r2SCAN ΔSCF run on monoclinic ZrO₂ in P2₁/c, complex of a germanium dopant on a zirconium site and a fluorine dopant on an oxygen site, charge +1, on the O site with 3 Zr at 2.05 to 2.16 Å, atom: Zr with 6 O at 2.04 to 2.25 Å and 1 F at 2.20 Å, 2.2 Å from the defect (remark: such values missed their lab check, which had only other elements) finished: core-level Zr 3d binding-energy shift (relative to the perfect crystal) = 0.42 eV, initial-state part of the Zr 3d shift (relative to the perfect crystal) = 0.39 eV, final-state (screening) part of the Zr 3d shift (relative to the perfect crystal) = 0.03 eV